DFT results

tetragonal CaAu6Si2 in P4/mmm, Pt-for-Au substitution (Pt_Au) (14-fold site), 1 in 24
functional: r2SCAN+SOC
remark: doubtful: it includes the strain energy of another functional's geometry
substitution energy E_sub: -0.19 eV

trigonal MgHg3Zn2Te6 in P3m1, In-for-Hg substitution (In_Hg) (site 1 of 3), 1 in 9
functional: PET-OMAD-S+D3(BJ) (machine-learned potential)
substitution energy E_sub: -0.29 eV

orthorhombic Cd6SSe2Te3 in Pmm2, As-for-Se substitution (As_Se), 1 in 4
functional: PBEsol
remark: doubtful: it includes the strain energy of another functional's geometry
substitution energy E_sub: 1.82 eV

monoclinic Mo5Si3 in C2/c, Fe-for-Si substitution (Fe_Si) (next to 8 Mo and 2 Si), 1 in 12
functional: r2SCAN
substitution energy E_sub: 1.59 eV

wurtzite MgSe, Ga-for-Mg substitution (Ga_Mg), 1 in 24
functional: PBEsol
substitution energy E_sub: 2.39 eV

ZrIn2Al in I4/mmm, Ga substituting for Al, 1 in 9
functional: r2SCAN+SOC
remark: doubtful: it includes the strain energy of another functional's geometry
substitution energy E_sub: -0.21 eV

rhombohedral VMo4 in R-3m, Nb-for-vanadium substitution (Nb_V), 1 in 7
functional: r2SCAN+SOC
remark: doubtful: it includes the strain energy of another functional's geometry
substitution energy E_sub: 0.18 eV

hexagonal LaNi2In in P63/mmc, Y-for-La substitution (Y_La), 1 in 8
functional: PBEsol
substitution energy E_sub: -0.10 eV

orthorhombic MgLa2Pt3Sn4 in C222, Zn-for-Sn substitution (Zn_Sn) (site 3 of 3), 1 in 12
functional: HSE06
remark: doubtful: it includes the strain energy of another functional's geometry
substitution energy E_sub: 0.86 eV

YZrBi in I4/mmm, Pb substituting for Bi, 1 in 10
functional: HSE06
remark: doubtful: it includes the strain energy of another functional's geometry
substitution energy E_sub: 0.61 eV

tetragonal SrRuGe3 in I4mm, Cu-for-Ru substitution (Cu_Ru), 1 in 5
functional: optB88-vdW
remark: doubtful: it includes the strain energy of another functional's geometry
substitution energy E_sub: 0.18 eV

chalcopyrite CuAlS2, Pb-for-Al substitution (Pb_Al), 1 in 8
functional: PET-OMat-S (machine-learned potential)
substitution energy E_sub: 2.79 eV